HSE06 run on Na2ZnSnTe4 (I-4) finished: volume = 36.3 Å³ per atom